Calculations on the (1 0 0) facet of intermetallic Nb6PtGa (I4/mmm) (4.8 Å film) with HSE12s (remark: doubtful: it includes the strain energy of another functional's geometry) yield an E_surf of 2.2 J/m².
Calculations on the (1 0 1) facet of intermetallic Sc2HfIn3 (P4/mmm) (6.1 Å film) with rev-vdW-DF2 yield a work function φ of 3.8 eV.
With PBE0, we obtain for N_S (site 3 of 3) in TeS (P1) (1 in 12) (remark: doubtful: a missing or small moment may come from starting with too little spin, or none) a calculated largest energy gap near the Fermi level of 0.853 eV, a calculated gap between the highest occupied and lowest unoccupied levels of 0.000 eV, a total spin magnetic moment of the cell of 0.000 μ_B and a maximum site-projected spin moment of 0.000 μ_B.
With PBEsol+DMFT, we obtain for Fe2PdAl2B2 (iron palladium aluminum boride) (Cmmm) a largest persistent d-electron local moment in the paramagnet of 0.753 μ_B, an instantaneous d-shell moment (maximum over sites) of 1.807 μ_B and a quasiparticle mass renormalization of 2.239.